Computed values

non-crystalline InGaZnO4, O atom (bonded to 2 Ga and 2 Zn; 3.88 Å from the defect) at an O vacancy holding two H (charge 0; as two H on metals; the missing O was bonded to 3 In and 1 Ga; nearest metals Ga at 1.7 Å, In at 2.1 Å, In at 2.3 Å, In at 2.6 Å and Zn at 3.4 Å)
functional: HSE06 on r²SCAN geometries
remark: such values missed their lab check; a learned potential made the glass; the sign means little, as η is near 1
quadrupole coupling C_Q of ¹⁷O: -3.07 MHz